Calculated properties

tetragonal LaPtSi [#109]
functional: DFT-r2SCAN
calculated density: 9.02 g/cm³
energy above the convex hull of competing phases: -62 meV atom⁻¹
cohesive energy: 6.01 eV per atom
density of states at the Fermi level: 0.63 per eV per atom

monoclinic BaB2O4 [#14], start: r²SCAN
functional: G0W0@r²SCAN
G0W0-corrected r2SCAN minimum direct band gap: 8.53 eV
minimum direct gap minus fundamental gap from G0W0 on top of r2SCAN: 0.06 eV

rhombohedral AcOF [#166]
functional: an optimally tuned hybrid (PBE-based)
optimally tuned αSR: 25.8 %
Wannier spread Ω of the orbital used for tuning: 2.92 Å²

Rb2AgTaS4 [Fddd]
functional: r²SCAN+rVV10
elastic shear modulus: 10 GPa
Young's modulus E: 25 GPa

tetragonal Ba2Pa2O7 [#139]
functional: DFT-r2SCAN
calculated density: 6.67 g/cm³
energy above the convex hull of competing phases: 111 meV atom⁻¹
cohesive energy: 6.89 eV per atom

EuAu2In [Cmcm]
functional: DFT-PBE
E_form: -0.6 eV per atom

BI3 [P63/mmc]
functional: HSE06+D3
calculated minimum direct band gap: 2.70 eV
calculated density: 3.46 g/cm³
energy above the convex hull of competing phases: 96 meV atom⁻¹
experiment: BI3 (P63/m): density 3.96 g/cm³ (298 K)

cubic Cu2Te
functional: DFT-r2SCAN
atomic volume: 19 Å³/atom

ZrSnCl6 [P31c]
functional: DFT-r2SCAN
total magnetic moment per atom: 0.0 μ_B/atom

Ca2Ni3Mn2O12 [C2/m], element: Li
functional: r²SCAN+U
average Li binding energy at interstitial sites: 3.93 eV per atom
average Li intercalation voltage: 3.93 V
ΔV/V0 on Li insertion: 3.6 %
inserted Li per f.u.: 1
energy above competing phases after full Li insertion: 27 meV atom⁻¹

skutterudite Co2Ge3Te3 [R-3]
functional: DFT-r2SCAN
atomic volume: 21 Å³/atom

tetragonal CsHoS2 [#140]
functional: DFT-HSE06
remark: 4f levels left out
calculated electronic band gap: 3.5 eV